oxidation of the Ge–H bond in the Ge cluster model Ge(GeH3)F2-H by peracetic acid in aqueous solution, extra explicit H2O: 3, etchant: 1 mol/L, reaction type: multistep oxidation by ωB97M-V/C-PCM//B3LYP-D4 (remark: this method missed its lab check; probably too high, as this functional overestimates saddles with a long O-O bond) → free energy of the second transition state (H–O bond forming, Ge–H and O–O bonds breaking, hydrogen transfer) with respect to the isolated reactants at 25 °C 131.1 kJ/mol
B-O cleavage by aqueous OH⁻ etchant in a B(OH)2-OSi(OH)3 cluster model of BSG (borosilicate glass), plus 2 explicit H2O, etchant conc. 1 M, proceeding associatively by PBE0-D3(BJ)/SMD//B3LYP-D4 (remark: this method missed its lab check; in ωB97M-V/SMD it lies below a neighboring minimum, so is no barrier from that side) → ΔG(separated reactants → TS2) at 25 °C with 2 H transfers in TS2 -1.4 kJ/mol
H3PO4-assisted hydrolysis of the Si–H bond of the silicon cluster model Si(SiH3)2(OH)-H in aqueous solution, plus 3 explicit H2O, etchant conc. 1 M, proceeding associatively by LC-ωPBE-D3(BJ)/SMD//B3LYP-D4 (remark: this method missed its lab check; in ωB97M-V/SMD it lies below a neighboring minimum, so is no barrier from that side) → G(TS2) − G(separated reactants) for H transfer at 25 °C 104.9 kJ/mol
aqueous-phase Si-O bond-breaking reaction between the H2PO4⁻ anion and SiF3-OH, plus 3 explicit H2O, etchant conc. 1 M, proceeding associatively by r2SCAN-D4/SMD//B3LYP-D4 (remark: this method missed its lab check; in ωB97M-V/SMD it lies below a neighboring minimum, so is no barrier from that side) → G(TS2) − G(separated reactants) for H transfer at 25 °C -1.1 kJ/mol